LaCuS2 in P21/c, +2% uniaxial strain along [010], other dimensions held by PBE+U -> calculated smallest direct gap 1.472 eV